HSEsol run on NaAgGeS3 in Cc finished: computed bandgap = 2.59 eV
HSE06 run on K2MoBr4F2 in No. 139 finished: computed bandgap = 1.80 eV